Q: What does RPBE give for a defect-free single crystal of face-centered cubic Cu (pulled normal to (117) at 0 K with the lateral lattice held and no shear, in its smallest cell, which allows no slip, tension positive)?
A: The axial stress at an applied strain of 18% is 16.8 GPa, the axial stress at an applied strain of 21% is 17.9 GPa, the axial stress at an applied strain of 24% is 18.7 GPa, the axial stress at an applied strain of 27% is 19.1 GPa, the axial stress at an applied strain of 30% is 19.3 GPa and the axial stress at an applied strain of 33% is 19.3 GPa.

Q: What does RPBE give for an fcc Ag bicrystal with Σ9 (221)[11̄0] symmetric tilt grain boundaries (pulled along its normal at 0 K with the lateral lattice held, 80-site bicrystal 5.8 Å across at its narrowest with boundaries 14 Å apart, 450 eV cutoff, strain counted from the clean bicrystal's length, tension positive) (remark: not fully relaxed)?
A: The axial stress at an applied strain of 18% is 3.5 GPa.